Calculated properties

Ba3PbV2O8 [Amm2] by r²SCAN (remark: doubtful: the cells may differ in a second way, such as a distortion that only some of them made, so their differences needn't come from the stated change) => energy of mixing from Ba2VO4 and Pb2VO4 in the I4/mmm structure -11.18 meV/atom